Simulation summary

LAK on r2SCAN geometries gives an O atom (bonded to 2 Ga and 1 Zn; 2.60 Å from the defect) at an O vacancy holding one H (charge -1; as H on metal; the missing O was bonded to 1 In, 2 Ga and 1 Zn; nearest metals Ga at 1.8 Å, Ga at 2.1 Å, In at 2.3 Å, Zn at 2.4 Å and In at 3.7 Å) in amorphous InGaZnO4 (a-InGaZnO4) (remark: such values missed their lab check; a learned potential made the glass; metals trap two of the electrons, and in HSE06 such forms are almost never as stable as charge +1) a ¹⁷O quadrupole coupling constant (C_Q) of 5.31 MHz.